Calculated properties

Formula; System; Theory; Remark; Result
missing oxygen atom with 2 added fluorine atoms near the interface of o-Hf0.5Zr0.5O2(100) on a-Al2O3; 0.7 Å deep in a-Al2O3, measured from interface 1; TASK; "one site in one model; the glass itself may hold the carrier; involves a charge at which the stack's own anions bond to each other; the same calculation in HSE06 missed its lab check"; ε(+2/0) above the valence band of orthorhombic-phase Hf0.5Zr0.5O2 0.67 eV
V_O–S complex near the o-Hf0.5Zr0.5O2(100)/a-SiO2 interface; at a depth of 0.7 Å in orthorhombic Hf0.5Zr0.5O2, measured from interface 1; HISS; "one site in one model; a metastable level in HSE06; the same calculation in HSE06 missed its lab check"; "ε(+2/+1) above the valence band of orthorhombic-phase Hf0.5Zr0.5O2 3.71 eV; ε(+1/0) above the valence band of orthorhombic-phase Hf0.5Zr0.5O2 2.63 eV"